## amorphous In-Zn oxide (In:Zn = 1:2), Zn atom (bonded to 4 O; 3.47 Å from the defect) at an O vacancy with two H 4.3 Å away (charge 0; as two H on metals; the missing O was bonded to 4 In; the metals nearest to the vacant site are In at 2.2 Å, In at 2.7 Å, In at 2.7 Å, In at 2.9 Å and Zn at 3.0 Å)
r2SCAN results
remark: not checked against measurements; a learned potential made the glass; includes a lasting rearrangement of the glass; with the core hole its sign may differ
initial-state contribution to the Zn 1s binding energy shift from the average over Zn atoms in the defect-free film: 0.02 eV
change in the atom's initial-state Zn 1s binding energy on introducing the defect: 0.03 eV

## amorphous multicomponent oxide with In, Ga and Zn cations in a mole ratio of 2:1:3, Zn atom (bonded to 4 O; 3.64 Å from the defect) at an O vacancy (charge 0; the missing O was bonded to 2 In and 1 Zn; nearest metals In at 1.7 Å, In at 2.2 Å, Zn at 2.4 Å, In at 3.0 Å and In at 3.1 Å)
r2SCAN results
remark: not checked against measurements; a learned potential made the glass; with the core hole its sign may differ
initial-state contribution to the Zn 1s binding energy shift from the average over Zn atoms in the defect-free film: 0.27 eV
change in the atom's initial-state Zn 1s binding energy on introducing the defect: 0.02 eV

## amorphous multicomponent oxide with In, Ga and Zn cations in a mole ratio of 1:4:1, Zn atom (bonded to 4 O; 2.64 Å from the defect) at an O vacancy holding one H (charge -1; as H on metal; the missing O was bonded to 2 Ga and 1 Zn; nearest metals Ga at 1.5 Å, Ga at 1.5 Å, Zn at 2.1 Å, Zn at 3.5 Å and Zn at 3.6 Å)
r2SCAN results
remark: not checked against measurements; a learned potential made the glass; metals trap two of the electrons, and in HSE06 such forms are almost never as stable as charge +1; without the cell's charged background, about 0.2 eV higher per unit of positive charge; with the core hole its sign may differ
initial-state contribution to the Zn 1s binding energy shift from the average over Zn atoms in the defect-free film: 0.03 eV
change in the atom's initial-state Zn 1s binding energy on introducing the defect: -0.19 eV

## amorphous In-Zn oxide (In:Zn = 1:5), Zn atom (bonded to 4 O; 3.48 Å from the defect) at an O vacancy (charge 0; the missing O was bonded to 4 Zn; nearest metals Zn at 1.6 Å, Zn at 1.7 Å, Zn at 1.8 Å, Zn at 2.5 Å and In at 3.0 Å)
r2SCAN results
remark: not checked against measurements; a learned potential made the glass; it may ionize in a larger cell; with the core hole its sign may differ
initial-state contribution to the Zn 1s binding energy shift from the average over Zn atoms in the defect-free film: 0.09 eV
change in the atom's initial-state Zn 1s binding energy on introducing the defect: -0.04 eV

## amorphous In-Zn-O with In:Zn = 1:1, Zn atom (with a share of the trapped electrons; neighbours O at 1.97, 1.97 and 2.03 Å; nearest metal Zn at 2.77 Å; 1.75 Å from the defect) at an O vacancy with one H 2.3 Å away (charge -1; as H on metal; the missing O was bonded to 1 In and 3 Zn; the metals nearest to the vacant site are In at 1.5 Å, Zn at 1.7 Å, Zn at 1.9 Å, Zn at 2.4 Å and Zn at 3.4 Å)
r2SCAN results
remark: not checked against measurements; a learned potential made the glass; it may ionize in a larger cell; metals trap two of the electrons, and in HSE06 such forms are almost never as stable as charge +1; without the cell's charged background, about 0.2 eV higher per unit of positive charge; with the core hole its sign may differ
initial-state contribution to the Zn 1s binding energy shift from the average over Zn atoms in the defect-free film: 0.64 eV
change in the atom's initial-state Zn 1s binding energy on introducing the defect: 0.89 eV

## amorphous Ga-Zn-O with Ga:Zn = 1:2, Zn atom (bonded to 4 O; 3.20 Å from the defect) at an O vacancy holding one H (charge +1; as H on metal; the missing O was bonded to 1 Ga and 3 Zn; nearest metals Ga at 1.9 Å, Zn at 2.0 Å, Zn at 2.5 Å, Zn at 2.6 Å and Zn at 3.5 Å)
r2SCAN results
remark: not checked against measurements; a learned potential made the glass; without the cell's charged background, about 0.2 eV higher per unit of positive charge; with the core hole its sign may differ
initial-state contribution to the Zn 1s binding energy shift from the average over Zn atoms in the defect-free film: -0.14 eV
change in the atom's initial-state Zn 1s binding energy on introducing the defect: 0.06 eV

## amorphous In-Zn-O with In:Zn = 1:3, Zn atom (bonded to 4 O; 2.83 Å from the defect) at interstitial H (charge -1; as a hydroxyl; nearest metals In at 2.4 Å, In at 2.5 Å, Zn at 2.6 Å, Zn at 2.8 Å and In at 3.0 Å)
r2SCAN results
remark: not checked against measurements; a learned potential made the glass; it may ionize in a larger cell; metals trap two of the electrons, and in HSE06 such forms are almost never as stable as charge +1; without the cell's charged background, about 0.2 eV higher per unit of positive charge; with the core hole its sign may differ
initial-state contribution to the Zn 1s binding energy shift from the average over Zn atoms in the defect-free film: -0.05 eV
change in the atom's initial-state Zn 1s binding energy on introducing the defect: -0.17 eV